Within HSE, the C₁₂H₂₄Br₂FeN₂₄O₆ (1-10) surface [P-1] (terminated by H (out of 3 H), with BrO, 2 H (out of 3 H) and H beneath, from the bulk band edges) is found to have a CBM depth below vacuum of 3.95 eV.

Within HSE, P vacancy in wurtzite InP [P63mc] (remark: further charges may be stable) is found to have an ε(+/3+) − Ev of 0.12 eV, an Ec − ε(+/3+) of 1.35 eV, an ε(−/+) − Ev of 1.04 eV and an Ec − ε(−/+) of 0.44 eV.

Eu on Nd's site in Nd(IO3)3 [P21/c] (in equilibrium with the phases into which the crystal would decompose) was studied in r2SCAN with HSE06 band edges, where its E_f(q = +2, EF = E_VBM) equals 0.50 eV, its E_f(q = 0, EF = E_VBM) equals 0.31 eV, its E_f(q = -1, EF = E_VBM) equals 3.52 eV and its E_f(q = -2, EF = E_VBM) equals 8.58 eV.

A complex of Zr-site Hf and the Zr vacancy in monoclinic ZrO₂ [P2₁/c] was studied in r²SCAN (remark: the host may rearrange around Hf_Zr–v_Zr(-1); Hf_Zr–v_Zr can rearrange into a lower defect; the host may rearrange around v_Zr(-1); v_Zr can rearrange into a lower defect), where its complex binding energy for Hf_Zr⁰ + V_Zr⁻ -> (Hf_Zr–V_Zr)⁻ (isolated defects minus complex) equals 0.03 eV.

S-site F in Cu₂ZnIn₂S₅ (copper zinc indium sulfide) [Cm] (position 2a, x/a = 0.5, y/b = 0, z/c = 0.77) was studied in r2SCAN with HSE06 band edges, where its ε(0/+) − Ev equals 1.14 eV and its donor ionization energy (0/+) equals 0.02 eV.

Within r2SCAN with HSE06 band edges, N at an interstitial site in alpha-quartz SiO₂ (remark: further charges may be stable) is found to have a zero-phonon line for hole capture in charge state -1 of 4.73 eV, a reorganization energy for hole capture by the q = -1 defect of 2.19 eV, an average phonon energy ⟨ħω⟩ for hole trapping at a defect of charge -1 of 73 meV, a classical NMP hole-capture barrier (initial charge state -1) of 0.73 eV, an emission peak energy for radiative hole capture in charge state -1 of 2.53 eV and an emission linewidth at room temperature for hole capture by the -1 charge state of 1.00 eV.

SnGe7Te8 [R3m] was studied in r2SCAN+rVV10, where its energy above the convex hull equals 30 meV atom⁻¹, its E_coh equals 3.31 eV per atom, its theoretical density equals 6.13 g cm⁻³ and its DFT+SOC formation energy equals -0.058 eV per atom.

Within r2SCAN+rVV10, the C₁₀H₁₈MnN₂O₈ (010) surface [P2₁/c] (terminated by 2 H (out of 3 H), with CH (out of CH₂O), H, HN, CH, HO (out of CH₂O), CO, H (out of 3 H) and CO₂ beneath) is found to have a magnetic moment within the atomic spheres of the uppermost Mn atoms of 4.22 μB.

Si on Sb's site in Ba2BiSbO6 [C2/m] was studied in r2SCAN with HSE06 band edges, where its ε(−/+) − Ev equals 0.74 eV and its Ec − ε(−/+) equals 2.07 eV.

P-site O in Ag₃P₁₁ (silver phosphide) [Cm] (2a site at x = 0.81, y = 0, z = 0.04, growth conditions giving the lowest defect formation energy) was studied in r2SCAN with HSE06 band edges, where its defect formation energy E^f for a mid-gap Fermi level equals 1.75 eV.

A random alloy of In0.75Mo0.25P [F-43m] was studied in r2SCAN+rVV10, where its average first-neighbour In–P interatomic distance equals 2.55 Å and its average first-neighbour Mo–P interatomic distance equals 2.39 Å.

A neutral S vacancy in B2S2O9 [C2] (S-rich) was studied in r2SCAN+rVV10, where its total magnetic moment change ΔM equals 0.0 μB.